When gaseous CoOCl⁺ (quartet, cation of: chlorooxocobalt) is calculated with ωB97M-V//ωB97X-D3(BJ) (remark: a ground state's spin is unsure), the electronic energy of the sextet relative to the quartet is 0.06 eV. When gaseous ReF3⁻ (quartet, anion of: rhenium trifluoride) is calculated with PBE0-D3(BJ)//ωB97X-D3(BJ), the electronic energy of the sextet relative to the quartet is 0.24 eV.